First-principles data

| crystal | symmetry | case | method | min. optical phonon freq. at Γ (imag. as negative) [cm^-1] |
|---|---|---|---|---|
| trigonal ordered Si₀.₁₂₅Ge₀.₈₇₅ | P3m1 | -4.5% axial strain along [0001] at fixed cross-section | GFN1-xTB (tight binding) | 36.42 |
| tetragonal BaAl₂HfO₆ | P4/mmm | under an applied pressure of 5 GPa | GGA-PBEsol | -214.7 |